We ran r²SCAN+SOC on Ta2Sn in I4/mmm, No. 139 and found that its D(E) averaged from about 0.2 eV below to about 0.2 eV above EF is 0.396 states/eV per atom and its avg. Fermi velocity vF is 5.021 10⁵ m/s.

We ran HSE06+D3 on a free-standing 2D crystal of PtSSe in C2/m, No. 12 (N = 3 layers) and found that its calculated band gap is 1.22 eV.

We ran r2SCAN on ordered Ga0.8Al0.2As in Cm, No. 8 and found that its enthalpy of formation is -0.49 eV/atom.

We ran evGW0@r²SCAN on ScCr2AlS6 in R3 and found that its calculated largest energy gap near the Fermi level is 2.339 eV and its calculated HOMO-LUMO gap is 2.339 eV.

When a neutral Ge vacancy (site 4 of 4) in Ge3C2 in I-4m2 (50-atom cell, Ge-rich) is calculated with LDA (remark: doubtful: it includes the strain energy of another functional's geometry), the formation enthalpy is -4.03 eV.

When Ca5LaAg4Ga2 in I4mm, No. 107 (far configuration) is calculated with SevenNet-l3i5 (machine-learned potential), the pair binding energy (negative = bound) is -0.267 eV.

We ran r²SCAN+rVV10 on CoNiCu3 in I4mm and found that its net magnetization is 0.49 μB/atom.

We ran PBEsol on YAgOSe in R-3m, No. 166 and found that its elastic constant C13 is 78.22 GPa, its elastic constant C33 is 145.3 GPa, its elastic constant C44 is 62.15 GPa, its Hill-averaged Poisson ratio is 0.318, its polycrystalline longitudinal elastic wave velocity vl is 4.810 km s⁻¹ and its polycrystalline transverse sound velocity is 2.487 km s⁻¹.

When the (100) face of Zr3Ta2C5 in C2/m, No. 12 (4.7 Å thick layer) is calculated with AM05 (remark: doubtful), the vacuum work function is 4.25 eV.

When La3ScO6 in R-3, No. 148 is calculated with HSE06, the atomic volume is 16.4 Å3/atom.

When the (010) surface of CaBiO3 in P21/c (6.0 Å film) is calculated with TM, the electron affinity is 4.18 eV.

When FePt2Ni in I-4m2, No. 119 is calculated with EAM (force field), the lowest optical-branch frequency at the BZ center (negative for an imaginary mode) is 125.7 cm⁻¹.

When Pb(Ga) (site 4 of 7) in Ga7N3P4 in Cm, No. 8 (on 1 of 21 sublattice sites) is calculated with HSE06, the calculated HOMO-LUMO gap is 0.000 eV.

When VSn2TaTe8 in P2/m, No. 10 is calculated with vdW-DF-cx, the D(E) averaged from about 0.4 eV below to about 0.4 eV above EF is 0.573 states/eV per atom, the spin polarization near EF is 24.51 % and the largest single-site spin moment (m_max) is 1.500 μB.

When In(Zn) in Cu2ZnSiSe2Te2 in C2, No. 5 (25% In-doped) is calculated with r²SCAN+rVV10 (remark: doubtful), the net spin magnetization integrated over the cell is 0.333 μB and the largest single-site spin moment (m_max) is 0.068 μB.

We ran r2SCAN on a neutral Na-on-Ti antisite in NaTi2Cl6 in P-31m (27-atom cell) and found that its average displacement of first-nearest-neighbor atoms away from the defect site is 0.199 angstrom and its maximum displacement of a host atom from its unrelaxed position is 0.251 angstrom.

When Mo(Zr) (site 3 of 3) in HfZr3C2N2 in Pmm2, No. 25 (on 1 of 12 sublattice sites) is calculated with OFR2 (remark: doubtful: it includes the strain energy of another functional's geometry), the substitution energy is 2.50 eV.

We ran SCAN+rVV10 on V(O)^{0} (site 3 of 6) in Na4NiTeO6 in P-1, No. 2 (periodic cell with 48 atoms) and found that its net spin magnetization integrated over the cell is 8 μB and its largest single-site spin moment (m_max) is 1.659 μB.

We ran HSE06 on Cu(Sn)^{0} (3-fold site) in ZrCuSn in P31m, No. 157 (periodic cell with 27 atoms) and found that its D(E) averaged from about 0.4 eV below to about 0.4 eV above EF is 0.364 states/eV per atom.

When Mg2Zn3Ga4 in Fmmm, No. 69 is calculated with r2SCAN, the D(E) averaged from about 0.2 eV below to about 0.2 eV above EF is 0.329 states/eV per atom.

When Sb substituting for Se in Pt5S8Se2 in P-3m1 (1 in 6) is calculated with MVS, the calculated largest energy gap near the Fermi level is 0.246 eV and the calculated HOMO-LUMO gap is 0.000 eV.

When Sr4IrPt3Si4 in I-42m, No. 121 is calculated with PBEsol, the D(E) averaged from about 0.4 eV below to about 0.4 eV above EF is 0.499 states/eV per atom.

When a free-standing 2D crystal of NiCl2 in P63mc, No. 186 (N = 3 layers) is calculated with MS2, the net magnetization is 0.67 μB/atom.

When CaB2N3H13 in P21/c, No. 14 is calculated with r²SCAN+D3(BJ), the enthalpy of formation is -0.48 eV/atom.

When the (110) face of TaCu2Zn3 in P4/mmm, No. 123 (4.0 Å thick layer) is calculated with PBEsol (remark: doubtful), the D(E) averaged from about 0.2 eV below to about 0.2 eV above EF is 0.461 states/eV per atom.

We ran vdW-DF2 on Mg2Ga in P63/mmc and found that its D(E) averaged from about 0.2 eV below to about 0.2 eV above EF is 0.399 states/eV per atom.

We ran PBEsol on the (100) face of Ta3W2Mo in P2/m, No. 10 (11.2 Å thick layer) and found that its D(E) averaged from about 0.2 eV below to about 0.2 eV above EF is 0.909 states/eV per atom.

Measurements on undoped CdSiAs2 (chalcopyrite, I-42d) find a band gap of 1.6 eV (298 K). We ran HSE06 on Au(Cd) in chalcopyrite CdSiAs2 (on 1 of 10 sublattice sites) and found that its calculated largest energy gap near the Fermi level is 0.823 eV, its calculated HOMO-LUMO gap is 0.122 eV, its net spin magnetization integrated over the cell is 1 μB and its largest single-site spin moment (m_max) is 0.158 μB.

We ran PBEsol on Hg(Cd) in wurtz-stannite Li2CdGeO4 (on 1 of 4 sublattice sites) and found that its optical transition energy (median) is 8.322 eV.

When Sb(Pb) (next to 6 S) in MgPb3S2Se2 in R3m, No. 160 (on 1 of 12 sublattice sites) is calculated with HSE06, the calculated largest energy gap near the Fermi level is 0.587 eV and the calculated HOMO-LUMO gap is 0.000 eV.

When ZrSnSe4 in Imm2, No. 44 is calculated with HSE06, the calculated Eg (direct) is 1.286 eV.

We ran HSE06 on Sc(Bi) in Bi2Ge3O9 in P63/m, No. 176 (on 1 of 4 sublattice sites) and found that its calculated largest energy gap near the Fermi level is 4.738 eV and its calculated HOMO-LUMO gap is 4.738 eV.